DFT results

According to GGA-PBEsol, Sr2BN2Cl (R-3m, #166) (on the lattice of Sr2BN2Br) has a lowest optical-branch frequency at the BZ center (negative for an imaginary mode) of 50.10 1/cm, a direction-averaged optical dielectric constant of 3.419, a polarization-averaged long-wavelength refractive index of 1.849 and an optical anisotropy Δn (ne − no) of 0.070.
At the PET-OMAD-S (machine-learned potential) level, RuNbN2 (Pmm2) shows a lowest optical-branch frequency at the BZ center (negative for an imaginary mode) of -53.49 1/cm.
According to r²SCAN, Ru4GeSi3 (R3) has a lowest optical-branch frequency at the BZ center (negative for an imaginary mode) of 153.1 1/cm.
According to MACE-MPA-0 (machine-learned potential), AgNi5Sn2 (Pm) has a lowest optical-branch frequency at the BZ center (negative for an imaginary mode) of 82.94 1/cm.
At the GGA-PBEsol level, L10 AuCu (P4/mmm) (+1% biaxial strain in the (001) plane) shows a lowest optical-branch frequency at the BZ center (negative for an imaginary mode) of 148.1 1/cm.
At the PET-OMAD-S (machine-learned potential) level, AlBAs2 (R3m, #160) (+3% uniaxial strain along [0001]) shows a lowest optical-branch frequency at the BZ center (negative for an imaginary mode) of 75.73 1/cm.
According to GGA-PBE, half-Heusler HfNiSn (F-43m, #216) has a lowest optical-branch frequency at the BZ center (negative for an imaginary mode) of 165.0 1/cm.
In experiments on ZrO2 (tetragonal, P42/nmc), the refractive index is 2.05 (film, visible region, approximate). In experiments on unstrained ZrO2 (tetragonal, P42/nmc), the electronic permittivity is 4.9 (average over directions). According to GGA-PBE, tetragonal ZrO2 (-0.75% biaxial strain in the (110) plane) has a lowest optical-branch frequency at the BZ center (negative for an imaginary mode) of 85.53 1/cm, a direction-averaged optical dielectric constant of 5.504 and a polarization-averaged long-wavelength refractive index of 2.346.
According to PET-OMAD-S (machine-learned potential), AuSn3 (Fm-3m) has a lowest optical-branch frequency at the BZ center (negative for an imaginary mode) of 47.53 1/cm.
At the GGA-PBE level, In3GaAs2Sb2 (P-4m2, #115) shows a lowest optical-branch frequency at the BZ center (negative for an imaginary mode) of 41.20 1/cm.
According to SevenNet-0 (machine-learned potential), Hf2ZrO6 (Immm, #71) has a lowest optical-branch frequency at the BZ center (negative for an imaginary mode) of 85.73 1/cm.
At the PET-MAD-S 1.6 (machine-learned potential) level, TlGaF4 (I-4m2, #119) shows a lowest optical-branch frequency at the BZ center (negative for an imaginary mode) of -56.52 1/cm.
At the GGA-PBEsol level, Cd2SSe (R3m, #160) shows a lowest optical-branch frequency at the BZ center (negative for an imaginary mode) of 37.61 1/cm.
According to PET-OMat-S (machine-learned potential), galena (PbS) (-0.75% uniaxial strain along [001]) has a lowest optical-branch frequency at the BZ center (negative for an imaginary mode) of 40.57 1/cm.
According to EAM (force field), Al2Cu (I4/mmm, #139) (at 9 GPa) has a lowest optical-branch frequency at the BZ center (negative for an imaginary mode) of 217.1 1/cm.
According to GGA-PBEsol, SrAgNiAs2 (I-4m2) (+2% biaxial strain in the (001) plane) has a lowest optical-branch frequency at the BZ center (negative for an imaginary mode) of 10.23 1/cm.